First-principles data

When the (101) surface plane of Ti₅Se₄ [I4/m, #87] (film 9.7 angstroms in thickness) is calculated with HSE06 hybrid DFT, the calculated band gap is 0.0 eV.
We ran GGA-PBEsol on Zn₃TiSc₂ [P4/mmm, #123] and found that its calculated band gap is 0.0 eV.